K9Te3H2F (P-3m1, trigonal) | PBE0 (remark: doubtful: it includes the strain energy of another functional's geometry) | excess enthalpy over a mechanical mixture of Pm-3m K3TeF and Pm-3m K3TeH: -0.312 meV atom⁻¹